{"formula": "2H-MoSe2", "case": "Pt substitutional on Mo", "xc": "r2SCAN+rVV10", "remark": "this charge state isn't settled", "net atomic charge of Pt from Bader analysis, defect charge state 0 [e]": -0.08}